We ran RPBE + harmonic transition-state theory on rescaled rev-vdW-DF2 geometries and vibrations on inward diffusion of C at the stepped Ru(10-15) surface (1.0 C atoms/nm², from its most stable site on the surface to that up to 2.15 Å deep) (remark: the same calculation in rev-vdW-DF2 missed its lab check; a lower route may have been missed) and found that its log10 of the rate coefficient in 1/s at 200 °C is 3.7, its log10 of the rate coefficient in 1/s at 300 °C is 5.3 and its log10 of the rate coefficient in 1/s at 400 °C is 6.4. We ran rev-vdW-DF2 + harmonic transition-state theory on outward H diffusion at the Si-terminated (10-11) facet of hexagonal MoSi2 (the most weakly bound atom of an adsorbed layer of 9.8 H atoms/nm² (7 per cell), with the others left on the surface, from its most stable site up to 2.15 Å deep to that on the surface, no tunneling) (remark: not checked against measurements) and found that its log10 of the rate coefficient in 1/s at 200 °C is 11.5, its log10 of the rate coefficient in 1/s at 300 °C is 11.8 and its log10 of the rate coefficient in 1/s at 400 °C is 12.0. When inward diffusion of O at the Sc-terminated ScSi(010) surface (axes c < a < b, the most weakly bound atom of an adsorbed layer of 5.2 O atoms/nm² (3 per cell), with the others left on the surface, from its most stable site up to 2.15 Å deep to that 2.15 to 4.3 Å deep) is calculated with BEEF-vdW + harmonic transition-state theory on rescaled rev-vdW-DF2 geometries and vibrations (remark: not checked against measurements; rough, as the saddle is mainly a motion of other atoms; the saddle leads to a state with a displaced host atom), the log10 of the rate coefficient in 1/s at 200 °C is 4.5, the log10 of the rate coefficient in 1/s at 300 °C is 6.0 and the log10 of the rate coefficient in 1/s at 400 °C is 7.1.